According to r²SCAN, AlBe3CuO5 [R3m, rhombohedral] (temperature: 300) has a lattice thermal conductivity along [001] at 300 K obtained by solving the BTE with r2SCAN force constants of 31.49 W/mK.
According to r²SCAN, a (012)-oriented surface of GeO6Si2 [P2_12_12_1, orthorhombic] (remark: may be polar) has a surface energy γ of 2.0 J m⁻².
According to HSE, Ca2F2O2 [P-1, triclinic] has a theoretical minimum direct band gap of 5.80 eV.
At the PBEsol, with the gap widened to HSE06's level, Br8GeSn [F-43m, cubic] (carriers: electrons) shows an ε∞ (scissor-corrected to the HSE06 gap) of 3.0 and a static dielectric constant with the band gap corrected to the HSE06 value of 3.6.
According to GGA-PBEsol, S4Sc3 [Cmmm, orthorhombic] (wavelength: 1064, thickness: 10) has a CIELAB red–green component of -5, a CIELAB b* of -8, a C*ab of 10, a solar-weighted absorptance of a planar surface of 64 %, a light transmittance τv of a layer of thickness 10 nm under daylight illumination of 63 % and an energy width of the hyperbolic regime of 0.10 eV.
According to r2SCAN+U, Cu4O8Pt3Zn [C2/m, monoclinic] has a shear modulus of 41 GPa and a modulus of elasticity of 115 GPa.
At the r2SCAN+rVV10 level, Br5CsSn2 [I4/mcm, tetragonal] shows an enthalpy of formation of -1.2 eV/atom.
According to r2SCAN+rVV10, Cs2GeSnTe4 [P2_1/c, monoclinic] (temperature: 300) has a lattice thermal conductivity along [001] at 300 K obtained by solving the BTE with r2SCAN force constants of 0.21 W/mK.
At the Boltzmann equation in PET-MAD, on a structure that the potential relaxed and DFT didn't level, PdPtSe2 [Pmmm, orthorhombic] (temperature: 300, grain: 50) shows a mean phonon thermal conductivity κph at 300 K and 50 nm grain size from the Boltzmann transport equation with a machine-learned interatomic potential of 8.60 W/mK.
At the GGA-PBEsol level, the (11-20) surface of Ni4Be3Si2 [R-3m] (no spin) shows a surface energy γ of 2.1 J m⁻².
At the r²SCAN level, Cs2H6Sn [Fm-3m, cubic] shows a total magnetic moment per atom of 0.0 μB/atom.
At the strained cells' stresses (r2SCAN) level, copper diphosphide (CuP2) [P2_1/c, monoclinic] (temperature: 600, bands: hse06, carriers: holes, doping: 19) shows a longitudinal modulus used as AMSET input of 178 GPa.